Calculated properties

r²SCAN gives In$_4$PtSc$_5$ (P4/mmm, tetragonal) (remark: metallic, and in good metals electrons carry most of the heat) a bulk-to-shear modulus ratio of 2.15, a longitudinal wave velocity of 4.33 km s⁻¹, a shear wave velocity of 2.32 km s⁻¹, an average acoustic velocity of 2.59 km s⁻¹, a T$_D$ of 277 K and a minimum phonon thermal conductivity of 0.65 W/(m·K).
r²SCAN predicts that barium platinate (P6₃mc) has a bulk-to-shear modulus ratio of 2.56, a longitudinal wave velocity of 3.66 km s⁻¹, a shear wave velocity of 1.85 km s⁻¹, an average acoustic velocity of 2.08 km s⁻¹, a T$_D$ of 247 K and a minimum phonon thermal conductivity of 0.65 W/(m·K).
r²SCAN+U predicts that MnNa$_2$SiO$_4$ (Pc, monoclinic) has a bulk-to-shear modulus ratio of 2.63, a longitudinal wave velocity of 6.22 km s⁻¹, a shear wave velocity of 3.12 km s⁻¹, an average acoustic velocity of 3.50 km s⁻¹, a T$_D$ of 443 K and a minimum phonon thermal conductivity of 1.2 W/(m·K).
r²SCAN gives Cr₂SmSi₂ (I4/mmm, #139) (remark: metallic, and in good metals electrons carry most of the heat) a bulk-to-shear modulus ratio of 1.39, a longitudinal wave velocity of 5.74 km s⁻¹, a shear wave velocity of 3.48 km s⁻¹, an average acoustic velocity of 3.85 km s⁻¹, a T$_D$ of 441 K and a minimum phonon thermal conductivity of 1.0 W/(m·K).
r²SCAN gives Y5AgIn4 (P4/mmm) (remark: metallic, and in good metals electrons carry most of the heat) a bulk-to-shear modulus ratio of 2.21, a longitudinal wave velocity of 3.96 km s⁻¹, a shear wave velocity of 2.10 km s⁻¹, an average acoustic velocity of 2.35 km s⁻¹, a T$_D$ of 236 K and a minimum phonon thermal conductivity of 0.52 W/(m·K).
r²SCAN predicts that Pr3SbO7 (Cmcm) has a bulk-to-shear modulus ratio of 1.81, a longitudinal wave velocity of 5.95 km s⁻¹, a shear wave velocity of 3.35 km s⁻¹, an average acoustic velocity of 3.73 km s⁻¹, a T$_D$ of 453 K and a minimum phonon thermal conductivity of 1.2 W/(m·K).
r²SCAN predicts that PdLa$_3$Si$_3$ (Imm2, orthorhombic) (remark: metallic, and in good metals electrons carry most of the heat) has a bulk-to-shear modulus ratio of 2.31, a longitudinal wave velocity of 4.41 km s⁻¹, a shear wave velocity of 2.31 km s⁻¹, an average acoustic velocity of 2.58 km s⁻¹, a T$_D$ of 265 K and a minimum phonon thermal conductivity of 0.60 W/(m·K).
r²SCAN+rVV10 predicts that Bi$_3$Y$_5$ (Pnma, orthorhombic) (remark: metallic, and in good metals electrons carry most of the heat) has a bulk-to-shear modulus ratio of 1.82, a longitudinal wave velocity of 3.78 km s⁻¹, a shear wave velocity of 2.13 km s⁻¹, an average acoustic velocity of 2.37 km s⁻¹, a T$_D$ of 229 K and a minimum phonon thermal conductivity of 0.47 W/(m·K).
r²SCAN predicts that AlTh$_2$ (I4/mcm, tetragonal) (remark: metallic, and in good metals electrons carry most of the heat) has a bulk-to-shear modulus ratio of 2.46, a longitudinal wave velocity of 3.34 km s⁻¹, a shear wave velocity of 1.71 km s⁻¹, an average acoustic velocity of 1.92 km s⁻¹, a T$_D$ of 188 K and a minimum phonon thermal conductivity of 0.41 W/(m·K).
r²SCAN predicts that Ba3YIr2O9 (P-3m1) has a bulk-to-shear modulus ratio of 2.06, a longitudinal wave velocity of 5.74 km s⁻¹, a shear wave velocity of 3.12 km s⁻¹, an average acoustic velocity of 3.48 km s⁻¹, a T$_D$ of 429 K and a minimum phonon thermal conductivity of 1.1 W/(m·K).
r²SCAN+U gives V2MoSiO6 (P1) a bulk-to-shear modulus ratio of 2.21, a longitudinal wave velocity of 8.13 km s⁻¹, a shear wave velocity of 4.32 km s⁻¹, an average acoustic velocity of 4.83 km s⁻¹, a T$_D$ of 667 K and a minimum phonon thermal conductivity of 2.0 W/(m·K).
r²SCAN predicts that Mg$_5$Pr$_4$Ge$_6$ (Cmc2$_1$, orthorhombic) (remark: metallic, and in good metals electrons carry most of the heat) has a bulk-to-shear modulus ratio of 1.31, a longitudinal wave velocity of 4.97 km s⁻¹, a shear wave velocity of 3.06 km s⁻¹, an average acoustic velocity of 3.38 km s⁻¹, a T$_D$ of 349 K and a minimum phonon thermal conductivity of 0.74 W/(m·K).
r²SCAN gives CuPt$_6$W (P4/mmm, tetragonal) (remark: metallic, and in good metals electrons carry most of the heat) a bulk-to-shear modulus ratio of 2.52, a longitudinal wave velocity of 4.58 km s⁻¹, a shear wave velocity of 2.34 km s⁻¹, an average acoustic velocity of 2.62 km s⁻¹, a T$_D$ of 317 K and a minimum phonon thermal conductivity of 0.85 W/(m·K).
r²SCAN+U gives NiCa$_2$SbO$_6$ (P$\bar{1}$, triclinic) a bulk-to-shear modulus ratio of 1.90, a longitudinal wave velocity of 7.01 km s⁻¹, a shear wave velocity of 3.90 km s⁻¹, an average acoustic velocity of 4.34 km s⁻¹, a T$_D$ of 574 K and a minimum phonon thermal conductivity of 1.6 W/(m·K).
r²SCAN predicts that NiCo$_2$ (I4/mmm, tetragonal) (remark: metallic, and in good metals electrons carry most of the heat) has a bulk-to-shear modulus ratio of 2.00, a longitudinal wave velocity of 6.24 km s⁻¹, a shear wave velocity of 3.42 km s⁻¹, an average acoustic velocity of 3.81 km s⁻¹, a T$_D$ of 515 K and a minimum phonon thermal conductivity of 1.5 W/(m·K).
r²SCAN+rVV10 gives Rb$_2$Mn$_2$C$_{12}$O$_{12}$·2H$_2$O (P2$_1$/c, monoclinic) a bulk-to-shear modulus ratio of 2.22, a longitudinal wave velocity of 4.91 km s⁻¹, a shear wave velocity of 2.61 km s⁻¹, an average acoustic velocity of 2.91 km s⁻¹, a T$_D$ of 389 K and a minimum phonon thermal conductivity of 1.1 W/(m·K).